crystal & system & method & remark & energetically favoured charge state with E$_F$ at the top of the InP valence band [e] & q (E$_F$ at InP CBM) [e] \\
\hline
a P vacancy near the interface of Al2O3 on In-terminated InP(001) & 8.0 Å into the InP from interface 1, the upper cation-terminated (001) face of InP against Al2O3, at a site bonded to 4 In & TASK & one site in one model; shallow levels aren't counted & 1 & -1 \\